{"formula": "SnTiHf₂O₈", "sg": "Immm, orthorhombic", "xc": "HSE06", "remark": "doubtful: it includes the strain energy of another functional's geometry", "HfTiO₄–HfSnO₄ mixing energy (Cmmm endmembers as reference) [meV atom⁻¹]": 15.00}